1. Si2HfMo2N5 (R3m): GGA-PBEsol ΔEf -0.6 eV/atom
2. ZnInGe (F-43m): PET-OMAD-S (machine-learned potential) ΔEf 0.2 eV/atom
3. GeSi7C8 (P3m1): GGA-PBE (remark: doubtful: it includes the strain energy of another functional's geometry) ΔEf -0.2 eV/atom
4. ReFe3N (Pm-3m): MACE-MPA-0 (machine-learned potential) ΔEf 0.1 eV/atom
5. RhIn3 (P42/mnm): r²SCAN (remark: doubtful: it includes the strain energy of another functional's geometry) ΔEf -0.4 eV/atom
6. In4AlAs5 (Cm): GGA-PBEsol ΔEf -0.2 eV/atom
7. ordered CoGe0.5Si0.5 (P2_1/m): GGA-PBEsol ΔEf -0.4 eV/atom
8. GaAlAs2 (Pmn21): r²SCAN ΔEf -0.5 eV/atom
9. BiSb3Pb4O14 (R-3m): PBE+D3(BJ) (remark: doubtful: it includes the strain energy of another functional's geometry) ΔEf -1.0 eV/atom
10. SnZnSe2 (P4/mmm): GGA-PBE ΔEf 0.0 eV/atom
11. TaVS5 (I4mm): GGA-PBE ΔEf -0.4 eV/atom
12. K4ZnP2 (R-3m): GGA-PBEsol ΔEf -0.4 eV/atom
13. Ga2AlInAsP3 (Cm): DFT-LDA ΔEf -0.4 eV/atom
14. WP (Fm-3m): GGA-PBEsol ΔEf 0.3 eV/atom
15. Na3Fe3NiO8 (R-3m): GGA-PBE (remark: doubtful: it includes the strain energy of another functional's geometry) ΔEf -1.4 eV/atom
16. CrMoO6 (P4mm): GGA-PBE ΔEf -1.7 eV/atom
17. LaAg3Si2 (P6/mmm): DFT-LDA (remark: doubtful: it includes the strain energy of another functional's geometry) ΔEf -0.2 eV/atom
18. Ge2Sb2Te5 (Cm): DFT-LDA ΔEf -0.1 eV/atom [expt.: Ge2Sb2Te5 (layered tetradymite-like, P-3m1): formation enthalpy -96.16 kJ/mol (298 K, silver-saturated, extrapolated from 455-505 K, EMF of galvanic cells)]
19. HfWC2 (Pmm2): revTPSS ΔEf -0.2 eV/atom
20. PbCuO2 (P4/nmm): rev-vdW-DF2 ΔEf -0.9 eV/atom
21. HfTaN (Pm), ordered Pm structure with 50% unlike-atom pairs: MACE-MPA-0 (machine-learned potential) ΔEf -1.1 eV/atom
22. Al3BP2As2 (Pmm2): GGA-PBEsol ΔEf -0.3 eV/atom
23. Sc4YN5 (R-3m): GGA-PBE (remark: doubtful: it includes the strain energy of another functional's geometry) ΔEf -1.8 eV/atom
24. ordered Sc0.75In0.25N (C2/m), ordered C2/m structure with 46% unlike-atom pairs: GGA-PBEsol ΔEf -1.7 eV/atom
25. SnPTe3 (P2_1/c): PW91 (remark: doubtful: it includes the strain energy of another functional's geometry) ΔEf 0.0 eV/atom
26. NbSnS2Se2 (P3m1): GGA-PBE (remark: doubtful: it includes the strain energy of another functional's geometry) ΔEf -0.4 eV/atom
27. ZnPbS2 (Pmmn): DFT-LDA ΔEf -0.6 eV/atom
28. LaScTa2S8 (Cm): GGA-PBE ΔEf -1.3 eV/atom
29. Ag2Cu2PBr (P4mm): DFT-LDA ΔEf 0.0 eV/atom
30. TaCu (P4/nmm): MS2 (remark: doubtful: it includes the strain energy of another functional's geometry) ΔEf 0.1 eV/atom
31. Th3Tl5 (Cmcm): GGA-PBEsol ΔEf -0.2 eV/atom
32. InGa2AlO6 (R3): SevenNet-l3i5 (machine-learned potential) ΔEf -2.0 eV/atom